DFT results

crystal & symmetry & system & functional & electron work function [eV] \\
\hline
NaNbTe2 & P63/mmc & (10-10) surface & r2SCAN & 3.56 \\
CuSe & Cmcm & (100) surface & r2SCAN & 5.41 \\